At the PBEsol ΔSCF on r²SCAN geometries level, a F substitutional on O next to the Ge vacancy in alpha-quartz GeO2 (charge -1, atom: Ge with 1 F at 1.72 Å and 3 O at 1.74 to 1.75 Å, 1.7 Å from the defect) (remark: such values missed their lab check) shows a Ge 2p core-level shift relative to the perfect crystal of -0.10 eV.